First-principles data

When SiS2 (100) (Ibam) deposited on BaMg2Bi2 (0001) (P-3m1) is calculated with r²SCAN+rVV10 with HSE06 band edges, the VBM of SiS2 relative to BaMg2Bi2 is -3.67 eV and the CBM of SiS2 relative to BaMg2Bi2 is -0.37 eV.
We ran r²SCAN+rVV10 with HSE06 band edges on CdSe (100) (F-43m) deposited on Rh2S3 (100) (Pbcn) and found that its VBM of CdSe relative to Rh2S3 is -0.67 eV and its CBM of CdSe relative to Rh2S3 is -0.42 eV.
We ran r²SCAN+rVV10 on CuInSe2 (110) (I-42d) deposited on InGaAs2 (112) (P-4m2) [zincblende (110)], coincidence cell 2 (remark: not checked against measurements) and found that its VBM of CuInSe2 relative to InGaAs2 is 0.08 eV and its CBM of CuInSe2 relative to InGaAs2 is -0.14 eV.
When AgCu2PS4 (010) (Pmn21) deposited on SrTiO3 (100) (Pm-3m) is calculated with r²SCAN+rVV10 with HSE06 band edges, the VBM of AgCu2PS4 relative to SrTiO3 is 0.14 eV and the CBM of AgCu2PS4 relative to SrTiO3 is -0.70 eV.